Calculated properties

According to r²SCAN, Co8Cu (space group I4/mmm) has a formation enthalpy of 0.05 eV/atom.
At the r2SCAN+rVV10 level, Ca3BN3 (space group P4/mmm) shows a formation enthalpy of -1.32 eV/atom.
At the r2SCAN+U+rVV10 level, 2H-YCuO2 (space group P63/mmc) shows a formation enthalpy of -2.66 eV/atom.
According to r2SCAN+D4, C4S2F12 (space group P21/c) has a formation enthalpy of -1.38 eV/atom.
According to r²SCAN, K2Hg3F8 (space group C2/m) has a formation enthalpy of -2.01 eV/atom.
According to r2SCAN+rVV10, Cd3Ga2S6 (space group R3) has a formation enthalpy of -0.77 eV/atom.
At the HSE level, Ca5VO6 (space group C2/m) shows a formation enthalpy of -2.89 eV/atom.
At the r2SCAN+U level, iron aluminate (space group Imma) shows a formation enthalpy of -2.79 eV/atom. Measurements on FeAl2O4 (hercynite, Fd-3m) find a formation enthalpy of -1966.5 kJ/mol (298 K).